r²SCAN on HSE06 geometries predicts that a C–Li defect pair (C(O)–Liᵢ) in β-gallium(III) oxide in C2/m (charge 0, spin 1/2, on the O site with 4 Ga at a mean 2.01 Å, about C1 symmetry, nucleus: Ga with 5 O at 1.92 to 2.12 Å and 1 C at 2.23 Å, 2.23 Å from the atom with the most spin) (remark: this charge is never the stable one) has a ⁶⁹Ga nuclear quadrupole coupling eQV_zz/h of -10.6 MHz and a Voronoi spin population of the atom of 0.071 electrons. HSE06 on r²SCAN geometries gives a Ga atom (bonded to 4 O; 3.42 Å from the defect) at an O vacancy holding one H (charge +1; as H on metal; the missing O was bonded to 2 Ga and 1 Zn; nearest metals Ga at 2.1 Å, Zn at 2.4 Å, Ga at 2.5 Å, Ga at 2.6 Å and Zn at 3.2 Å) in a-Ga-Zn-O (cation ratio Ga:Zn = 2:1) (remark: such values missed their lab check; a learned potential made the glass) a quadrupole interaction constant C_Q of the ⁷¹Ga nucleus of 21.5 MHz. transition-state theory on r²SCAN+rVV10 predicts that the etch step (*O)3Si(OSi(CH3)3) + H2O(g) → (*O)3Si(OH) + Si(CH3)3(OH)(g) (H2O replacing OSi(CH3)3) on a-SiO₂ slab with a trimethylsilyloxy surface density of 2.1/nm² and a surface OH density of 2.1/nm² (Si center with Si-O distances of 1.59, 1.61, 1.65 and 1.65 Å before reaction, 1.59 Å bond cleaved, 1.45 nm² simulation cell) (remark: this method missed its lab check on barriers; one patch of a glass that a learned potential made; one site of one small amorphous model) has a log10 reaction rate (s⁻¹ per free site, from gas, 1 Torr, 25 °C) of -11.7, a log10 reaction rate (s⁻¹ per free site, from gas, 1 Torr, 250 °C) of -5.9, a log10 reaction rate (s⁻¹ per free site, from gas, 1 Torr, 600 °C) of -2.7, a common logarithm of the rate coefficient in s⁻¹ for crossing the barrier from the adsorbed state at 25 °C of -7.9, a common logarithm of the rate coefficient in s⁻¹ for crossing the barrier from the adsorbed state at 250 °C of 0.4 and a common logarithm of the rate coefficient in s⁻¹ for crossing the barrier from the adsorbed state at 600 °C of 4.8. binary-encounter-Bethe (BEB) theory on G0W0 levels//ωB97X-D3(BJ) predicts that gaseous Al(OSiH3) (name: (siloxo)aluminium) (remark: not checked against measurements) has an electron-impact total ionization cross section (TICS) at 70 eV of 9.18 Å², an electron-impact total ionization cross section (TICS) at 100 eV of 8.65 Å², an electron-impact total ionization cross section (TICS) at 200 eV of 6.58 Å², an electron-impact total ionization cross section (TICS) at 500 eV of 3.74 Å² and an electron-impact total ionization cross section (TICS) at 1000 eV of 2.24 Å². DFT-r2SCAN gives the Σ3 (111)[1-10] symmetric tilt CSL boundary in CsCl-type RhAl with Rh substituted by Ag (area per solute atom of 0.61 nm²) (remark: not checked against measurements) an energy change on moving the solute from a substitutional site in bulk RhAl to the most stable segregation site of -1.29 eV. DFT-PBEsol gives an ordered alloy with carbon at a site fraction x = 1/8 on the aluminum sublattice of AlN (aluminum nitride) in P6₃mc (wurtzite-derived Al₇CN₈ supercell, neutral, Cm, under (10-10)[-12-10] shear, other stress components fully relaxed) (remark: not checked against measurements; the cell distorts with no load, and only one orientation of that was followed; earlier instabilities weren't tested) a theoretical strength in shear τth (first local maximum of the Cauchy stress) of 11.7 GPa, a critical engineering shear strain at the stress peak of 17.5 % and an ideal shear strength change (τ_alloy − τ_host)/τ_host of -30.2 %. HSE06 on r²SCAN geometries gives an In atom (bonded to 5 O; to 4 O without the defect; 2.73 Å from the defect) at interstitial H (charge +1; as a hydroxyl; nearest metals Ga at 2.4 Å, Zn at 2.6 Å, In at 2.7 Å, Ga at 3.2 Å and Zn at 3.3 Å) in InGaZnO₄ in a low-density amorphous state at 4.75 g/cm³ (remark: such values missed their lab check, which had only other elements; a learned potential made the glass; includes a lasting rearrangement of the glass) a ¹¹⁵In nuclear quadrupole coupling constant (C_Q) of -332 MHz. rev-vdW-DF2 gives atomic Si adsorbed on Si-terminated NbSi2(10-12) precovered with 9.8 C per nm² (A = 1.53 nm²) (remark: the surface itself rearranges; the layer rearranges into a lower form than its reference; an adsorbed state may be short-lived; the layer has a lower arrangement that the search missed; the search may have missed a lower arrangement of the layer; may include a further rebuilding of the surface; the layer is metastable) a Bader charge on the adsorbate (net) of 0.07 e, an adsorption-induced work function change of 0.07 eV and a highest adsorbate normal-mode frequency (harmonic approximation) of 292 cm^-1.